First-principles data

* antipolar orthorhombic (Pbca) HfO2 with Sc on 6.25% of the cation sites and compensating vacancies on 1.56% of the O sites, clamped to the polar phase's (111) plane at +3% biaxial strain, in its own lowest orientation, one quasi-random Hf30Sc2O63 cell: r2SCAN+rVV10 mean Bader charge on Sc atoms 2.12 e, mean Bader charge on Hf atoms 2.73 e, mean Bader charge on O atoms -1.37 e